{"compound": "chromium iron cobalt germanide CrFe4Co10Ge5", "space_group": "#166", "method": "r²SCAN", "saturation magnetization [T]": 1.41, "spin polarisation at the Fermi level [%]": 100}
{"compound": "intermetallic FeNi2Rh3", "space_group": "#65", "method": "r²SCAN", "saturation magnetization [T]": 1.16, "spin polarisation at the Fermi level [%]": -34}
{"compound": "zinc nickel vanadium oxide ZnNiVO4", "space_group": "#74", "method": "r²SCAN+U", "saturation magnetization [T]": 0.48}
{"compound": "intermetallic CoNiPt2", "space_group": "#123", "method": "r²SCAN", "saturation magnetization [T]": 0.82, "spin polarisation at the Fermi level [%]": -68}